Within r2SCAN, Pt$_3$Li$_5$Sb$_3$ [P6$_3$/mmc, no. 194] is found to have a formation energy of -0.71 eV per atom.
VNa$_3$O$_3$Se [R3c, no. 161] was studied in r2SCAN+rVV10, where its calculated least direct gap equals 3.15 eV.
Within PET-OMAD, anharmonic (SCPH), on a structure that the potential relaxed and DFT didn't, TaTi$_2$O [R-3m, no. 166] (temperature: 300) is found to have a lowest static frequency in the superlattice at 300 K by SCPH in a learned potential of 42 cm⁻¹, a static frequency of the softest mode that doubles the cell at 300 K by SCPH in a learned potential of 42 cm⁻¹, an anharmonicity σ at 300 K by SCPH in a learned potential of 0.19, a vibrational free energy at 300 K by SCPH in a learned potential of 10.9 meV per atom and a temperature from which it is stable by SCPH in a learned potential of 0.0 K.
Within r2SCAN, of the electrons alone, at long wavelengths, CsAsF$_6$ [R-3, no. 148] is found to have a refractive index of 1.414 and a birefringence of 0.012.
Within r2SCAN, Hg$_2$BaAs$_2$ [I4/mmm, no. 139] is found to have a formation energy of -0.47 eV per atom.
Cu3Ga3SiSe8 [P-4] was studied in r2SCAN, where its density equals 5.23 g/cm³, its energy above competing phases equals 6 meV/atom and its cohesive energy equals 3.57 eV/atom.
NiZnF$_6$ [R-3, no. 148] was studied in r2SCAN+U, where its formation energy equals -1.96 eV per atom.
Within the Bethe-Salpeter equation (on r2SCAN's bands), NbTaNF$_7$ [Ima2, no. 46] is found to have a binding energy of the lowest singlet exciton by the Bethe-Salpeter equation of 1.669 eV, a height of the first bright exciton above the lowest singlet of 151 meV, a separation of the lowest singlet from the first that isn't dark of 151 meV, a total oscillator strength of the first bright exciton of 2.56 per nm³, a best-polarised oscillator strength of the first bright exciton of 7.7 per nm³ and a height of the lowest singlet exciton above the lowest triplet of 98.0 meV.
OsTa [Pm-3m, no. 221] was studied in r2SCAN, where its formation energy equals -0.26 eV per atom.
Within r2SCAN, LaC$_8$ [P6/mmm, no. 191] is found to have a net magnetic moment of 0.00 μB per atom.
PdAsS [Pnma, no. 62] was studied in r2SCAN, where its density equals 5.69 g/cm³, its energy above competing phases equals 271 meV/atom, its cohesive energy equals 3.45 eV/atom and its states at Fermi level equals 0.44 per eV per atom.
ZnBaSb$_2$ [I4/mmm, no. 139] was studied in r2SCAN+rVV10, where its share of sunlight that a flat surface absorbs equals 54 %, its plasmonic quality −ε1/ε2 at 555 nm equals 0.00, its reflectance at 555 nm equals 30 %, its transmittance of daylight through a film 10 nm thick equals 51 %, its contrast of the reflectance between polarisations at 555 nm equals 6 points and its ratio of the second-greatest to the greatest of the three principal plasma energies equals 1.